r²SCAN run on CuPt-ordered InP0.5As0.5 finished: ΔH_f = -0.38 eV atom⁻¹
PET-MAD-S 1.6+D3(BJ) (machine-learned potential) run on ordered W0.8Mo0.2S1.2Te0.8 (Cm), 2D sheet, 1 monolayer finished: ΔH_f = -0.56 eV atom⁻¹